Task: estimate the PET-MAD-S 1.6 (machine-learned potential) result for Al3As2Sb (P3m1).
Answer: lowest ω_opt(Γ) (< 0 if imaginary) 55.39 cm-1

Q: What does rVV10 give for β1-PdZn (ε_[001] = -1.6%, uniaxial)?
A: The lowest ω_opt(Γ) (< 0 if imaginary) is 166.1 cm-1.

Task: estimate the PET-OMat-S (machine-learned potential) result for MnCoPt3Ni3 (P-4m2).
Answer: lowest ω_opt(Γ) (< 0 if imaginary) 86.74 cm-1

Q: What does DFT-r2SCAN give for L12 NiPt3 (Pm-3m)?
A: The lowest ω_opt(Γ) (< 0 if imaginary) is 116.5 cm-1.

Task: estimate the PET-MAD-S 1.6 (machine-learned potential) result for Ge5Si (Imm2) (ε_[100] = -1%, uniaxial).
Answer: lowest ω_opt(Γ) (< 0 if imaginary) 80.80 cm-1

In experiments on HfO2 (phase not stated) at ambient pressure, the electronic permittivity is 4 (from refractive index squared) and the refractive index is 2.08 (at 600 nm, 298 K).
Task: estimate the DFT-PBE result for tetragonal HfO2 (under 4 GPa).
Answer: lowest ω_opt(Γ) (< 0 if imaginary) 78.44 cm-1, relative permittivity ε_r (electronic contribution, averaged over directions) 5.045, direction-averaged n(0) 2.246 and optical birefringence (extraordinary minus ordinary) -0.110

Task: estimate the DFT-PBEsol result for NaPb (P4/mmm).
Answer: lowest ω_opt(Γ) (< 0 if imaginary) 114.7 cm-1

Task: estimate the DFT-PBE result for MgZn2N2 (P-3m1).
Answer: lowest ω_opt(Γ) (< 0 if imaginary) 136.4 cm-1

Q: What does DFT-PBE give for OsPAs (Pmn2_1) (under 4 GPa)?
A: The lowest ω_opt(Γ) (< 0 if imaginary) is 137.4 cm-1.

Task: estimate the DFT-PBE result for SiSH2 (P4/mmm).
Answer: lowest ω_opt(Γ) (< 0 if imaginary) -113.3 cm-1

Q: What does DFT-PBEsol give for rock-salt LaAs (Fm-3m) (-2% biaxial strain in the (001) plane)?
A: The lowest ω_opt(Γ) (< 0 if imaginary) is 112.3 cm-1.

Task: estimate the DFT-PBE result for fluorite-type CoSi2 (Fm-3m) (under biaxial strain of -1.5% in the (001) plane).
Answer: lowest ω_opt(Γ) (< 0 if imaginary) 311.3 cm-1

Task: estimate the DFT-PBEsol result for NiAs-type AlAs (P63/mmc).
Answer: lowest ω_opt(Γ) (< 0 if imaginary) 156.8 cm-1

Task: estimate the DFT-PBEsol result for SnGe2Te3 (I4/mmm).
Answer: lowest ω_opt(Γ) (< 0 if imaginary) -79.91 cm-1

Q: What does PBE+D3(BJ) give for NbF5 (I4/m)?
A: The lowest ω_opt(Γ) (< 0 if imaginary) is -122.5 cm-1 and the relative permittivity ε_r (electronic contribution, averaged over directions) is 2.422.

Task: estimate the DFT-PBEsol result for L12 Ti3Al (Pm-3m).
Answer: lowest ω_opt(Γ) (< 0 if imaginary) 216.2 cm-1

Q: What does SevenNet-l3i5+D3(BJ) (machine-learned potential) give for LaLuAl2O6 (P4/mmm)?
A: The lowest ω_opt(Γ) (< 0 if imaginary) is -109.8 cm-1.

When unstrained GaN (P63mc) is measured, the electronic permittivity is 5.35. When unstrained GaN (wurtzite, P63mc) is measured, the refractive index is 2.3 (infrared).
Q: What does DFT-PBEsol give for wurtzite GaN (under biaxial strain of -0.5% in the (0001) plane)?
A: The lowest ω_opt(Γ) (< 0 if imaginary) is 136.7 cm-1, the relative permittivity ε_r (electronic contribution, averaged over directions) is 5.811 and the direction-averaged n(0) is 2.410.

Task: estimate the r2SCAN+rVV10 result for BN (P-6m2) (+3% biaxial strain in the (0001) plane).
Answer: lowest ω_opt(Γ) (< 0 if imaginary) 58.23 cm-1

Q: What does DFT-PBEsol give for ordered Na0.5Li0.5Ta0.5Nb0.5O3 (R3)?
A: The lowest ω_opt(Γ) (< 0 if imaginary) is 125.7 cm-1.

Q: What does PET-OMat-S (machine-learned potential) give for ordered Mg0.5Hg0.5Se0.5Te0.5 (R3m)?
A: The lowest ω_opt(Γ) (< 0 if imaginary) is 33.87 cm-1.

Q: What does MACE-MPA-0 (machine-learned potential) give for CoIrNi2Ge4 (Pm)?
A: The lowest ω_opt(Γ) (< 0 if imaginary) is 88.28 cm-1.

Q: What does GFN1-xTB (tight binding) give for 4H-Cu (P6_3/mmc) (uniaxial ε_[11-20] = +1.5%, ε_⊥ = 0)?
A: The lowest ω_opt(Γ) (< 0 if imaginary) is 46.45 cm-1.

Q: What does DFT-PBE give for CdSiNSb (P3m1) (+1.5% uniaxial strain along [1-100])?
A: The lowest ω_opt(Γ) (< 0 if imaginary) is 65.57 cm-1.

Q: What does MACE-MPA-0 (machine-learned potential) give for NiPtGeSi (Pm)?
A: The lowest ω_opt(Γ) (< 0 if imaginary) is 68.37 cm-1.

Q: What does SevenNet-0 (machine-learned potential) give for TiMoRu2Si2 (Pmc2_1)?
A: The lowest ω_opt(Γ) (< 0 if imaginary) is 63.76 cm-1.

Task: estimate the DFT-PBEsol result for MgGeNSb (P3m1).
Answer: lowest ω_opt(Γ) (< 0 if imaginary) 100.9 cm-1

Q: What does PET-OMat-S (machine-learned potential) give for Cs2Ge2Cl3Br3 (P4mm)?
A: The lowest ω_opt(Γ) (< 0 if imaginary) is -158.6 cm-1.

Task: estimate the DFT-PBEsol result for LaIrSi3 (I4mm) (under biaxial strain of -3% in the (001) plane).
Answer: lowest ω_opt(Γ) (< 0 if imaginary) 122.0 cm-1

Q: What does DFT-PBE give for Pb2TiSnO6 (Fm-3m)?
A: The lowest ω_opt(Γ) (< 0 if imaginary) is -132.1 cm-1 and the relative permittivity ε_r (electronic contribution, averaged over directions) is 7.093.

Q: What does PET-MAD-S 1.6 (machine-learned potential) give for SrPbCl4 (R-3m)?
A: The lowest ω_opt(Γ) (< 0 if imaginary) is 44.02 cm-1.

Q: What does DFT-r2SCAN give for BaPbO3 (Imma)?
A: The lowest ω_opt(Γ) (< 0 if imaginary) is 64.46 cm-1.